First-principles data

- Gd6TcO12 (space group R-3): r2SCAN meta-GGA in-plane electron effective mass m*ab 7.3 m₀, effective electron mass in the c direction 4.5 m₀
- Li2SrSiSe4 (space group I-42m): r2SCAN meta-GGA in-plane electron effective mass m*ab 0.44 m₀, effective electron mass in the c direction 0.37 m₀
- Y2SiCl2 (space group R-3m): r²SCAN+rVV10 in-plane electron effective mass m*ab 0.21 m₀, effective electron mass in the c direction 8.1 m₀
- Ca2PaScBi4 (space group P2/m): r²SCAN+rVV10 effective mass of electrons at an angle of 5° to [101] 0.70 m₀, electron effective mass along [010] 0.75 m₀, effective mass of electrons at an angle of 6° to [10−1] 3.1 m₀
- NiV2O6 (space group P-31m): r²SCAN+U in-plane electron effective mass m*ab 3.6 m₀, effective electron mass in the c direction 8.6 m₀
- CsScGeSe3 (space group P21/m): r²SCAN+rVV10 electron effective mass along [010] 0.17 m₀, me* (15° from [100]) 1.7 m₀, electron m* at 15° relative to the a–b plane normal 6.0 m₀
- BaCa2RhO5 (space group Immm): r2SCAN meta-GGA electron effective mass along [100] 1.4 m₀, electron effective mass along [010] 5.7 m₀, effective electron mass in the c direction 40 m₀
- NaPmIn2I6 (space group R3): r²SCAN+rVV10 in-plane electron effective mass m*ab 3.1 m₀, effective electron mass in the c direction 1.7 m₀